Calculated properties

[DFT-r2SCAN] LiNbO3-type SnZnO3, +1.5% strain applied along the [0001] axis: energy difference ΔE with respect to the unstrained lattice = 1.623 meV atom⁻¹, uniaxial stress (+ tensile, − compressive) = 3.096 GPa
[DFT-r2SCAN] IrLiSe2 (P-3m1), fixed LiIrS2 cell (remark: doubtful): relative permittivity εr (electronic contribution, averaged over directions) = 14.23, orientationally averaged refractive index in the long-wavelength limit = 3.772
[MACE-MPA-0 (machine-learned potential)] Nb4SrBaO12 (P2/m): isotropic shear modulus μ (Hill approximation) = 49.90 GPa, E_VRH = 130.3 GPa, highest Γ-point phonon frequency of the simulation cell = 830.1 cm-1, Poisson's ratio (Voigt–Reuss–Hill average) = 0.306, aggregate compressional wave velocity VP = 5.910 km s⁻¹, vt (polycrystal) = 3.124 km s⁻¹
[Stillinger-Weber (force field)] Zn5STe4 (R3m) (remark: without LO-TO splitting): ω_max(Γ) = 399 cm-1
[MACE-MPA-0 (machine-learned potential)] GaRhSr (P4/nmm), +1.5% equibiaxial strain in (001), other strain components zero: lowest ω_opt(Γ) (< 0 if imaginary) = 84.26 cm-1
[DFT-PBEsol] CoMnLaP2 (I-4m2): C33 = 127.9 GPa, C44 = 88.77 GPa, Poisson's ratio (Voigt–Reuss–Hill average) = 0.245, aggregate compressional wave velocity VP = 5.926 km s⁻¹, vt (polycrystal) = 3.442 km s⁻¹, elastic-constant Debye temperature TD = 456.6 K
[optB86b-vdW] ordered Sn0.5Ge0.125Si0.375 (R3m): formation energy = 0.18 eV per atom
[HSE12s] NbMoSe2Te2 (P3m1): theoretical energy band gap = 0.00 eV
[rev-vdW-DF2] Nb3Te2 (I4/mmm), ε_biax = +2% in the (001) plane: theoretical energy band gap = 0.00 eV
[DFT-PBEsol] Au6ZnCu2 (P-1): Zn–neighbour distance averaged over the 12 closest atoms = 2.743 Å
[DFT-PBEsol] Hf2WPd (P4/mmm): incompressibility = 175 GPa
[DFT-r2SCAN] Cu2HgTiSe4 (I-42m): volume = 23.4 Å³ per atom
[DFT-PBEsol] Co3FeCa2Si2P2 (C2) (remark: without LO-TO splitting): ω_max(Γ) = 413 cm-1
[PET-OMAD-S (machine-learned potential)] ScCsTe2 (Ama2) (remark: without LO-TO splitting): ω_max(Γ) = 313 cm-1
[rVV10] HgLiI3 (C2/m): volume = 36.7 Å³ per atom
[HSE03] L12 Al3Ti (Pm-3m): electronic DOS in a window of about ±0.2 eV centered on the Fermi energy = 0.520 states/eV per atom, average Fermi velocity = 5.600 10⁵ m/s
[DFT-PBEsol] AlAuV (P63/mmc) (remark: not the ground state): electronic DOS in a window of about ±0.2 eV centered on the Fermi energy = 1.095 states/eV per atom, spin polarization near the Fermi level = 27.86 %, isotropic shear modulus μ (Hill approximation) = 64.39 GPa, E_VRH = 168.3 GPa, C11 = 257.6 GPa, C12 = 114.3 GPa
[DFT-PBEsol] FeSc5Te6 (P-31m): lowest ω_opt(Γ) (< 0 if imaginary) = 32.69 cm-1
[r²SCAN+rVV10] IrPbNaH6 (F-43m): formation energy = -0.21 eV per atom
[DFT-r2SCAN] Au3Ti (I4/mmm): resistivity–mean free path product in the basal plane = 9.833 10⁻¹⁶ Ω m², out-of-plane (c-axis) ρλ product = 14.13 10⁻¹⁶ Ω m²
[DFT (LDA)] AlGa2CdLa (I-4m2): volume = 20.2 Å³ per atom
[DFT (LDA)] Be6Te5O (P31m): volume = 18.2 Å³ per atom
[DFT-PBEsol] Al3ZnSc2 (R-3m): formation energy = -0.48 eV per atom
[DFT-HSE06] ZrLi2KCsTe4 (P2): theoretical smallest direct gap = 2.472 eV, reciprocal of the direction-averaged inverse hole effective mass = 0.708 m_e, isotropic shear modulus μ (Hill approximation) = 5.88 GPa, E_VRH = 15.10 GPa, Poisson's ratio (Voigt–Reuss–Hill average) = 0.284, aggregate compressional wave velocity VP = 2.240 km s⁻¹